Relaxed structures from a DFT study of Si on C's site next to a vacancy of C in SiC (P63mc); 4H polytype

They can include metastable forms, forms that only their symmetry keeps from distorting, and reference structures, such as a clean host or a free molecule. Many lattices were held, and may come from another functional. Learned potentials proposed many of the starting structures, and made any amorphous part.

A supercell with the defect (46 C and 49 Si atoms, charge +1, net moment 1 μB), relaxed in r2SCAN:
95
Lattice="9.2337 5.3311 0 -9.2337 5.3311 0 0 5.3311 10.0772" pbc="T T T"
Si -4.613 2.684 0
Si -6.163 5.321 0.013
Si 3.094 5.333 0.002
Si -4.617 7.993 0.008
C -1.542 2.656 1.87
C 1.515 2.664 1.881
C -6.212 5.343 1.897
C 0.071 5.28 1.862
C 3.104 5.35 1.893
C 6.111 5.393 1.891
Si -1.668 7.834 1.891
C -4.712 7.987 1.894
C 1.6 7.999 1.888
C 4.66 8.103 1.892
C -0.009 10.669 1.89
Si 0.003 1.783 2.52
Si -1.426 4.396 2.487
Si 1.582 4.415 2.52
Si 4.617 4.439 2.533
Si -6.23 7.11 2.522
Si 3.129 7.143 2.526
Si 6.137 7.154 2.522
Si 1.514 9.761 2.534
Si -4.677 4.548 2.6
Si -3.454 6.796 2.644
Si 0.196 7 2.596
Si -1.587 9.927 2.593
C 1.543 4.434 4.411
C -1.557 4.462 4.374
C -6.172 7.099 4.415
C 3.085 7.105 4.416
C 6.146 7.114 4.412
C -4.62 9.763 4.421
C 1.532 9.765 4.421
C -0.006 12.443 4.408
C -3.128 7.078 4.483
C 0.041 7.089 4.463
C -1.547 9.803 4.463
C 4.594 9.763 4.467
Si 0.011 5.329 5.044
Si 3.08 5.33 5.041
Si -7.699 7.993 5.038
Si -1.541 7.989 5.013
Si 7.683 7.997 5.018
Si -3.095 10.668 5.045
Si 0.006 10.666 5.044
Si -3.099 5.32 5.08
Si -4.648 7.995 5.065
Si 1.557 7.996 5.066
Si 4.608 7.983 5.054
Si 3.058 10.662 5.062
C 0 5.326 6.918
C -4.629 7.997 6.942
C -1.536 7.987 6.91
C 1.549 7.995 6.941
C 4.608 7.98 6.934
C -6.155 10.661 6.935
C -3.089 10.656 6.92
C 0.022 10.656 6.913
C 3.08 10.66 6.941
C 6.157 10.658 6.94
C -1.543 13.333 6.907
C 1.547 13.322 6.917
Si -3.075 8.872 7.527
Si 0.003 8.879 7.545
Si 6.131 8.889 7.531
Si -1.527 11.528 7.482
Si 0.02 14.221 7.522
Si -1.536 6.213 7.553
Si 1.54 6.219 7.559
Si -6.161 8.888 7.565
Si 3.079 8.885 7.57
Si -4.615 11.542 7.562
Si 1.547 11.552 7.558
Si 4.615 11.554 7.568
C -1.532 6.211 9.447
C -3.062 8.86 9.433
C 0.007 8.878 9.439
C 6.12 8.901 9.4
C -1.497 11.513 9.354
C 1.557 11.552 9.449
C 0.033 14.226 9.4
C 1.544 6.217 9.455
C -6.154 8.889 9.457
C 3.083 8.882 9.461
C -4.591 11.529 9.499
C 4.623 11.566 9.463
Si -1.538 13.325 9.819
Si -3.004 10.629 9.936
Si 0.034 10.652 10.045
Si -1.521 7.981 10.056
Si 1.542 7.993 10.069
Si 6.156 10.668 10.072
Si 1.547 13.323 10.072
Si 0.001 15.985 10.07

A supercell with the defect (46 C and 49 Si atoms, charge +1, net moment 1 μB), relaxed in HSE06:
95
Lattice="9.2337 5.3311 0 -9.2337 5.3311 0 0 5.3311 10.0772" pbc="T T T"
Si -4.613 2.685 0
Si -6.163 5.321 0.014
Si 3.095 5.333 0.002
Si -4.616 7.993 0.009
C -1.542 2.656 1.87
C 1.514 2.664 1.88
C -6.214 5.343 1.898
C 0.073 5.28 1.862
C 3.106 5.351 1.893
C 6.11 5.394 1.892
Si -1.672 7.83 1.891
C -4.713 7.988 1.895
C 1.6 7.999 1.888
C 4.661 8.107 1.893
C -0.011 10.668 1.891
Si 0.003 1.782 2.519
Si -1.421 4.394 2.486
Si 1.584 4.415 2.52
Si 4.617 4.439 2.534
Si -6.232 7.11 2.522
Si 3.131 7.145 2.526
Si 6.137 7.155 2.522
Si 1.512 9.761 2.534
Si -4.681 4.549 2.602
Si -3.462 6.792 2.646
Si 0.198 6.999 2.597
Si -1.589 9.927 2.594
C 1.543 4.434 4.411
C -1.559 4.463 4.371
C -6.171 7.098 4.415
C 3.085 7.105 4.416
C 6.146 7.114 4.412
C -4.62 9.763 4.421
C 1.532 9.765 4.421
C -0.006 12.443 4.408
C -3.129 7.078 4.482
C 0.041 7.089 4.463
C -1.548 9.803 4.464
C 4.593 9.762 4.469
Si 0.011 5.328 5.043
Si 3.079 5.33 5.041
Si -7.698 7.993 5.037
Si -1.541 7.989 5.011
Si 7.684 7.998 5.018
Si -3.096 10.668 5.046
Si 0.006 10.666 5.043
Si -3.099 5.32 5.079
Si -4.648 7.995 5.065
Si 1.557 7.996 5.066
Si 4.607 7.983 5.055
Si 3.058 10.662 5.062
C 0 5.326 6.917
C -4.629 7.998 6.943
C -1.536 7.986 6.909
C 1.549 7.996 6.942
C 4.608 7.98 6.935
C -6.155 10.661 6.936
C -3.089 10.656 6.922
C 0.022 10.656 6.913
C 3.08 10.66 6.941
C 6.157 10.658 6.94
C -1.542 13.334 6.908
C 1.548 13.322 6.916
Si -3.075 8.871 7.527
Si 0.003 8.879 7.544
Si 6.131 8.889 7.531
Si -1.526 11.528 7.48
Si 0.021 14.221 7.521
Si -1.535 6.213 7.552
Si 1.54 6.218 7.559
Si -6.161 8.888 7.565
Si 3.079 8.885 7.571
Si -4.616 11.542 7.565
Si 1.547 11.552 7.558
Si 4.615 11.554 7.568
C -1.531 6.211 9.447
C -3.061 8.86 9.433
C 0.007 8.879 9.439
C 6.12 8.902 9.4
C -1.495 11.513 9.353
C 1.558 11.552 9.449
C 0.034 14.226 9.4
C 1.545 6.217 9.455
C -6.154 8.889 9.457
C 3.084 8.882 9.461
C -4.589 11.529 9.502
C 4.624 11.567 9.463
Si -1.537 13.326 9.816
Si -3.002 10.629 9.928
Si 0.036 10.653 10.045
Si -1.52 7.98 10.055
Si 1.543 7.993 10.069
Si 6.157 10.668 10.072
Si 1.547 13.323 10.072
Si 0.001 15.985 10.071

A supercell with the defect (46 C and 49 Si atoms, charge +1, net moment 1 μB), relaxed in PBEsol:
95
Lattice="9.2337 5.3311 0 -9.2337 5.3311 0 0 5.3311 10.0772" pbc="T T T"
Si -6.161 5.321 0.012
Si 3.096 5.333 0.002
Si -4.614 7.992 0.008
C -1.545 2.657 1.869
C 1.514 2.665 1.879
C -6.213 5.341 1.897
C 0.067 5.282 1.859
C 3.105 5.35 1.893
C 6.11 5.392 1.89
Si -1.679 7.827 1.895
C -4.706 7.986 1.893
C 1.6 8.001 1.886
C 4.66 8.105 1.891
C -0.01 10.669 1.889
Si 0 1.788 2.519
Si -1.448 4.41 2.472
Si 1.58 4.416 2.52
Si 4.619 4.437 2.533
Si -6.23 7.108 2.522
Si 3.131 7.144 2.525
Si 6.137 7.153 2.521
Si 1.512 9.761 2.534
Si -4.677 4.544 2.599
Si -3.467 6.769 2.643
Si 0.201 6.999 2.599
Si -1.587 9.931 2.594
C 1.542 4.435 4.41
C -1.561 4.465 4.366
C -6.169 7.098 4.413
C 3.084 7.104 4.414
C 6.146 7.112 4.411
C -4.62 9.763 4.42
C 1.532 9.765 4.421
C -0.006 12.444 4.407
C -3.124 7.079 4.479
C 0.042 7.09 4.464
C -1.547 9.803 4.464
C 4.595 9.761 4.468
Si 0.008 5.327 5.04
Si 3.079 5.33 5.041
Si -7.698 7.993 5.036
Si -1.539 7.99 5.008
Si 7.683 8 5.015
Si -3.096 10.668 5.046
Si 0.006 10.668 5.044
Si -3.098 5.319 5.081
Si -4.646 7.996 5.063
Si 1.559 7.997 5.067
Si 4.608 7.981 5.056
Si 3.059 10.662 5.061
C -0.001 5.325 6.916
C -4.628 7.998 6.942
C -1.536 7.987 6.907
C 1.55 7.996 6.943
C 4.608 7.977 6.936
C -6.154 10.661 6.937
C -3.09 10.655 6.921
C 0.023 10.657 6.915
C 3.082 10.659 6.94
C 6.157 10.659 6.941
C -1.543 13.334 6.907
C 1.548 13.321 6.915
Si -3.074 8.874 7.53
Si 0.003 8.88 7.544
Si 6.131 8.889 7.53
Si -1.528 11.528 7.482
Si 0.02 14.22 7.52
Si -1.535 6.214 7.552
Si 1.539 6.218 7.558
Si -6.161 8.887 7.565
Si 3.08 8.885 7.571
Si -4.613 11.539 7.57
Si 1.548 11.552 7.558
Si 4.616 11.555 7.567
C -1.53 6.209 9.446
C -3.06 8.86 9.435
C 0.007 8.879 9.439
C 6.12 8.902 9.4
C -1.496 11.512 9.357
C 1.56 11.552 9.448
C 0.036 14.227 9.401
C 1.545 6.217 9.454
C -6.153 8.889 9.456
C 3.085 8.882 9.462
C -4.586 11.526 9.507
C 4.624 11.566 9.462
Si -1.537 13.327 9.813
Si -2.998 10.627 9.969
Si 0.035 10.654 10.044
Si -4.612 8.015 10.076
Si -1.52 7.98 10.055
Si 1.543 7.993 10.067
Si 6.157 10.667 10.071
Si 1.548 13.323 10.072
Si 0.003 15.985 10.07

A supercell with the defect (46 C and 49 Si atoms, charge +1, net moment 1 μB), relaxed in RPBE:
95
Lattice="9.2337 5.3311 0 -9.2337 5.3311 0 0 5.3311 10.0772" pbc="T T T"
Si -6.161 5.321 0.013
Si 3.096 5.332 0.002
Si -4.613 7.991 0.008
C -1.547 2.659 1.868
C 1.514 2.664 1.879
C -6.212 5.341 1.897
C 0.066 5.282 1.859
C 3.105 5.35 1.893
C 6.109 5.392 1.889
Si -1.68 7.826 1.895
C -4.705 7.985 1.893
C 1.599 8.002 1.886
C 4.661 8.106 1.891
C -0.011 10.669 1.889
Si -0.001 1.788 2.52
Si -1.456 4.416 2.466
Si 1.579 4.416 2.52
Si 4.62 4.437 2.534
Si -6.228 7.108 2.522
Si 3.131 7.144 2.526
Si 6.137 7.154 2.522
Si 1.512 9.762 2.534
Si -4.674 4.547 2.598
Si -3.464 6.763 2.639
Si 0.198 7 2.597
Si -1.588 9.927 2.593
C 1.542 4.435 4.41
C -1.563 4.466 4.363
C -6.169 7.098 4.414
C 3.084 7.104 4.415
C 6.146 7.112 4.411
C -4.62 9.763 4.42
C 1.532 9.765 4.421
C -0.007 12.445 4.407
C -3.124 7.078 4.477
C 0.041 7.091 4.463
C -1.547 9.803 4.463
C 4.595 9.76 4.468
Si 0.007 5.327 5.039
Si 3.079 5.33 5.042
Si -7.699 7.993 5.037
Si -1.54 7.99 5.007
Si 7.682 8.001 5.014
Si -3.096 10.668 5.046
Si 0.005 10.668 5.043
Si -3.098 5.319 5.08
Si -4.646 7.995 5.062
Si 1.558 7.997 5.066
Si 4.608 7.98 5.056
Si 3.059 10.662 5.06
C -0.001 5.325 6.915
C -4.627 7.998 6.942
C -1.536 7.987 6.907
C 1.549 7.996 6.943
C 4.609 7.977 6.937
C -6.153 10.661 6.938
C -3.089 10.656 6.922
C 0.022 10.657 6.915
C 3.082 10.659 6.94
C 6.158 10.659 6.941
C -1.543 13.334 6.907
C 1.548 13.321 6.916
Si -3.073 8.875 7.531
Si 0.003 8.879 7.544
Si 6.132 8.889 7.531
Si -1.529 11.528 7.483
Si 0.019 14.22 7.52
Si -1.535 6.214 7.552
Si 1.539 6.218 7.558
Si -6.16 8.887 7.565
Si 3.08 8.884 7.571
Si -4.612 11.539 7.572
Si 1.548 11.552 7.558
Si 4.616 11.554 7.568
C -1.53 6.21 9.446
C -3.06 8.861 9.437
C 0.007 8.879 9.438
C 6.12 8.902 9.401
C -1.496 11.512 9.358
C 1.56 11.552 9.448
C 0.036 14.227 9.401
C 1.546 6.217 9.454
C -6.153 8.889 9.456
C 3.085 8.882 9.462
C -4.584 11.526 9.509
C 4.624 11.566 9.462
Si -1.537 13.326 9.816
Si -2.995 10.627 9.979
Si 0.036 10.654 10.044
Si -4.612 8.015 10.076
Si -1.52 7.98 10.055
Si 1.543 7.993 10.067
Si 6.157 10.667 10.071
Si 1.548 13.323 10.071
Si 0.003 15.985 10.07
